| Crystal | System | Method | Remark | Result |
|---|---|---|---|---|
| hydroxylated α-Al2O3(0001), with 15.3 bridging OH per nm² | surface O atom (bonded to H and 2 Al, and to In of the adsorbate; donating 2 H bonds to O; 0.1 Å above the adsorbate-free surface's top heavy atom) beside the adsorbed product of the step O-H* + InMe3 → O-InMe2* + CH4, coverage 0.73 per nm² | r²SCAN+rVV10 | the product may have lower forms | bond length O-H 0.98 Å; shortest bond length O-Al 1.86 Å; longest bond length O-Al 2.05 Å; bond length O-In (to the adsorbate) 2.28 Å; shortest hydrogen-bond length from H to its acceptor (donated to O) 2.08 Å |
| clean (0001) surface of cobalt | reaction HfCl4 → HfCl3* + Cl* at a full inhibitor layer of butanethiol (bound by BuSH → C4H9S* + ½ H2; 6.1 per nm²), less one molecule per cell,, 1.47 nm² cell, gas at 10 Pa | transition-state theory on r²SCAN+rVV10 | not checked against measurements; from a constrained structure, not a true saddle; the top may be a constrained point on the way into the layer; with estimated vibrations | Arrhenius activation energy of the reaction from the adsorbed state (250 °C) 0.90 eV; log10 of the prefactor of the reaction from the adsorbed state in s⁻¹ (250 °C) 12.1; log10 of the rate constant of the reaction from the adsorbed state in s⁻¹ (250 °C) 3.4; log10 of the reverse rate constant in s⁻¹ (250 °C) 2.2; log10 of the forward rate per site in s⁻¹, ignoring the reverse reaction (250 °C) -5.8 |
| monoclinic hafnium oxide | V_O center, in its lowest form at each charge | HSE06 hybrid DFT | the supercell may bias an open shell's anisotropy; its two charges lie on unlike sites or axes; not checked against measurements | transition level above the valence band top at a hydrostatic volume change of -1.5% (+1/0) 4.032 eV; transition level above the valence band top at a hydrostatic volume change of +1.5% (+1/0) 4.025 eV; transition level above the valence band top at -2% biaxial strain in the (001) plane (+1/0) 4.129 eV; transition level above the valence band top at +2% biaxial strain in the (001) plane (+1/0) 3.971 eV; transition level above the valence band top at -1% strain under uniaxial stress along [100] (+1/0) 4.058 eV; transition level above the valence band top at +1% strain under uniaxial stress along [100] (+1/0) 3.994 eV |
| gas-phase dissociative ionization e⁻ + LaCl2(NMe2) → LaCl(NMe2)⁺ + Cl + 2 e⁻ | - | ωB97M-V//ωB97X-D3(BJ) | not checked against measurements | thermochemical threshold energy at 0 K 10.52 eV |
| the gas-phase reaction HfCl4(SMe2) → HfCl4 + Me2S | - | a collision-limit estimate on CCSD(T)//PBE0-D3(BJ) | not checked against measurements | log10 of an upper bound on the high-pressure rate constant in s⁻¹ (200 °C) 9.7; log10 of an upper bound on the high-pressure rate constant in s⁻¹ (300 °C) 11.1; log10 of an upper bound on the high-pressure rate constant in s⁻¹ (400 °C) 12.1 |
| pre-reaction complex of the gas-phase oxidative addition Mo(CO)₅ + HCl → MoHCl(CO)₅ | singlet | ωB97X-D3(BJ) | - | entropy at 298 K and 1 bar relative to the separated reactants -109.7 J/(mol K); total Hirshfeld charge on the first reactant's atoms -0.19 e |
| H transfer from adsorbed NH₃ to adsorbed acac, giving Hacac* + NH₂*, on Rh(111) | Hacac: acetylacetone (enol), acac: acetylacetonate | rev-vdW-DF2 | - | N-H distance in the transition state (breaking bond) 1.76 Å; O-H distance in the transition state (forming bond) 1.02 Å; magnitude of the transition state's imaginary frequency (rigid slab) 218 cm-1; net Bader charge on the adsorbate in the transition state -0.66 e; zero-point correction to the forward barrier -0.05 eV |
| amorphous Si₃N₄ film surface with NH₂ and NH site densities of 4.3 and 4.3 nm⁻², respectively | reaction NH2* + HCOOH → O2CH* + NH3, 1.16 nm² cell, gas at 10 Pa | transition-state theory on r²SCAN+rVV10 | not checked against measurements; its edge-sharing tetrahedra may be unusually reactive; one patch of a glass that a learned potential made; the slab has a lower form | Arrhenius activation energy of desorption of the gaseous product (250 °C) 0.19 eV; log10 of the prefactor of desorption of the gaseous product in s⁻¹ (250 °C) 14.8; log10 of the rate constant of desorption of the gaseous product in s⁻¹ (250 °C) 12.9 |
| gas-phase dissociative attachment (e + ZrCl(OH) → OH + ZrCl⁻) | - | CCSD(T)//ωB97X-D3(BJ) | not checked against measurements; a ground state's spin is unsure | thermochemical threshold energy at 0 K 4.55 eV |
| amorphous Ga-Zn oxide (Ga:Zn = 1:1) | O atom (neighbours Ga at 1.86 Å (which has 4 O), Ga at 1.88 Å (4 O), Ga at 1.92 Å (3 O); 3.09 Å from the defect) at an O vacancy (charge +1; the missing O was bonded to 2 Ga and 1 Zn; nearest metals Ga at 1.8 Å, Zn at 2.2 Å, Ga at 2.9 Å, Zn at 2.9 Å and Ga at 3.2 Å) | LAK on r²SCAN geometries | a learned potential made the glass; this form is never the stable one in HSE06 | net s spin on the atom (in its PAW sphere) 0.006 electrons; net p spin on the atom (in its PAW sphere) 0.037 electrons |
| thermal ABC-type ALD of Al₃Ta (A = TaBr₅, B = AlCl₃, C = H₂) on Al-terminated Al₃Ta(110) | doses: 10 Pa for 2 s then 100 Pa for 10 s then 100 Pa for 10 s, with 5 s purges | a mean-field microkinetic model on rev-vdW-DF2 (worse than guessing on published processes) | this model missed its lab check; saturation is unsure, as dense layers rebuild the surface; no growth of Al3Ta; that may be false, as this functional puts deposition too far uphill | net Al growth per cycle (300 °C) 0.00 atoms/nm²; net Ta growth per cycle (300 °C) 0.00 atoms/nm²; net Al growth per cycle (400 °C) -0.0097 atoms/nm²; net Ta growth per cycle (400 °C) 0.00 atoms/nm² |
| non-crystalline InGaZnO₄ | O atom (bonded to 3 In and 1 Ga; 3.75 Å from the defect) at interstitial H (charge -1; as a hydroxyl; nearest metals Zn at 2.4 Å, Ga at 2.4 Å, Zn at 2.7 Å, In at 3.1 Å and In at 3.3 Å) | r2SCAN meta-GGA | not checked against measurements; a learned potential made the glass; metals trap two of the electrons, and in HSE06 such forms are almost never as stable as charge +1; includes a lasting rearrangement of the glass; without the cell's charged background, about 0.2 eV higher per unit of positive charge; with the core hole its sign may differ | initial-state O 1s binding-energy shift (relative to its element's mean in the defect-free film) -0.30 eV; initial-state O 1s binding-energy shift (relative to the same atom without the defect) 0.26 eV |